- OH-terminated amorphous SiO₂ (4.1 OH nm⁻²), band of the Si-O stretch of OH bonded to Si (mixed with the motion of the slab's own bonds; the lower in wavenumber of 2 such; one mode per cell) at the reacting site before the step O-H* + O-SiH3* → (O)2SiH2* + H2 (earlier: SiH3(NiPr2) binds at O-H and loses NiPr2 as HNiPr2), 1.5 nm² supercell: r2SCAN+rVV10 (remark: one small patch, and a learned potential made the glass) mean bond distance of the stretching bonds 1.629 Å, axial component of the bond's Cartesian interatomic force constant 26.1 eV/Å², weight of the assigned motion in the band 73 %
- otherwise hydrogen-saturated 2×1 silicon (001) surface, band of the symmetric B-H stretch of BH2 bonded to two Si (one mode per cell) at the reacting site after the step B2H6(g) → BH3* + BH3(g) (at the two atoms of one dimer (bare Si and bare Si)), 2.4 nm² supercell: rev-vdW-DF2 (remark: the product may have lower forms) mean bond distance of the stretching bonds 1.206 Å